Ti₂MgO₄ spinel (space group Fd-3m); HSEsol; calculated electronic band gap: 0.00 eV
rhombohedral Zn₃CdBe₃Te₇ (space group R3m); DFT (PBEsol); calculated electronic band gap: 1.38 eV
cubic Rb₃SO₄F (space group P-43m); DFT (PBEsol); calculated electronic band gap: 4.71 eV
monoclinic Te₃SeO₈ (space group Pm); r²SCAN+D3(BJ); calculated electronic band gap: 3.78 eV
trigonal In₂Cu₃Ni (space group P-3m1), (10-10) plane strained biaxially by +1.2%; HSE06 hybrid DFT; calculated electronic band gap: 0.00 eV
monoclinic ZnCu₂SiS₄ (space group Pc), (100) plane strained biaxially by -1.2%; HSE06 hybrid DFT; calculated electronic band gap: 3.09 eV [expt.: unstrained ZnCu2SiS4 (orthorhombic, wurtzite-derived, Pmn21): band gap = 3.25 eV]
orthorhombic SnMgAs₂ (space group Pna2₁); DFT (PBEsol); calculated electronic band gap: 0.57 eV
wurtzite BeSe (space group P6₃mc), strained +3% in shear between [1-100] and [11-20]; HSE06 hybrid DFT; calculated electronic band gap: 3.99 eV [expt.: unstrained BeSe (F-43m): band gap = 4.2 eV]
La2Sc3P4As (space group Imm2), +1.6% biaxial strain in the (010) plane; SCAN; calculated electronic band gap: 0.00 eV
rhombohedral ZnAl₂GeO₆ (space group R3); r²SCAN+D3(BJ)-ATM; calculated electronic band gap: 4.36 eV
tetragonal Cu₈Ru (space group I4/mmm), at the lattice parameters of RuNi₈; r2SCAN meta-GGA; calculated electronic band gap: 0.00 eV
tetragonal ordered CdS₀.₆Te₀.₄ (space group I-4m2), [001] axis strained uniaxially by -1.5%; rev-vdW-DF2; calculated electronic band gap: 0.35 eV [expt.: CdS0.6Te0.4 (alloy): optical gap = 1.54 eV (film, direct allowed transition, Tauc plot)]
tetragonal ZrHfN₂O (space group I4mm), 6 GPa; r²SCAN0; calculated electronic band gap: 3.96 eV
tetragonal K₂Fr₂OBrCl (space group I4mm); DD-r²SCANH; calculated electronic band gap: 3.86 eV
ZrAu3 (space group P63/mmc); WC; calculated electronic band gap: 0.00 eV
tetragonal MgK₂GeS₄ (space group I-42m); HSE06 hybrid DFT; calculated electronic band gap: 4.08 eV